We ran r2SCAN+rVV10 on C₁₂H₈AgN₂O₄ (P2₁/c, No. 14) and found that its ΔE_f is -0.23 eV atom⁻¹.
When Cu₂GdCeO₂Te₂ (P4mm, No. 99) is calculated with r2SCAN, the electron eff. mass (ab plane) is 1.2 mₑ.
We ran r2SCAN+rVV10 on TaI2Cl2 (Immm) and found that its second-order elastic constant C44 is 12.9 GPa, its second-order elastic constant C55 is 12.6 GPa and its second-order elastic constant C66 is 7.9 GPa.
We ran r2SCAN on PuMn₂Na₃S₆ (C2/m, No. 12) and found that its mean net atomic charge of Na from Bader analysis is 0.86 e, its mean net atomic charge of Mn from Bader analysis is 1.34 e, its mean net atomic charge of Pu from Bader analysis is 1.93 e and its mean net atomic charge of S from Bader analysis is -1.20 e.
When Pu₂ScK₃S₆ (C2/m, No. 12) is calculated with HSE06, the theoretical minimum direct band gap is 2.52 eV.
When SnMg₂Tl₃F₉ (P3̄m1, No. 164) is calculated with r2SCAN, the distance between the nearest magnesium and fluorine atoms is 1.98 Å, the distance between the nearest tin and fluorine atoms is 2.36 Å and the distance between the nearest thallium and fluorine atoms is 2.93 Å.
When NpPb₂TlCl₈ (P2/m, No. 10) is calculated with r2SCAN+U, the E_VBM − E_VBM(opposite spin) is 1.13 eV and the CBM offset between the two spin channels is 0.03 eV.
When Zn₆Au₅Mn (Immm, No. 71) is calculated with r2SCAN, the theoretical E_g is 0.00 eV.